O3 Y2 in #167 by DFT (PBEsol) → shear modulus (Hill average) 64.72 GPa, Young's modulus (Hill average) 169.3 GPa, elastic constant C11 269.9 GPa, elastic constant C12 136.9 GPa, elastic constant C13 94.81 GPa, elastic constant C33 177.4 GPa; vs lab value: O3 Y2 (Ia-3): shear modulus 67 GPa, Young's modulus 180 GPa (ceramic, 298 K)